Calculated properties

Calculations on IrBa6P2Br3 [#12] with r2SCAN+rVV10 yield a distance between the nearest barium and iridium atoms of 3.05 Å, a distance between the nearest barium and phosphorus atoms of 3.16 Å and a distance between the nearest barium and bromine atoms of 3.45 Å.
With DFT-r2SCAN, we obtain for Fr3GeF7 [P4/mbm] a distance between the nearest germanium and fluorine atoms of 1.80 Å and a distance between the nearest francium and fluorine atoms of 3.09 Å.
With r2SCAN+rVV10, we obtain for Sr2Sb [#129] a distance between the nearest strontium and antimony atoms of 3.37 Å.
Calculations on AlCaGe2 [#164] with DFT-r2SCAN yield a distance between the nearest aluminum and germanium atoms of 2.51 Å, a shortest Ge–Ge distance of 2.59 Å and a distance between the nearest calcium and germanium atoms of 3.03 Å.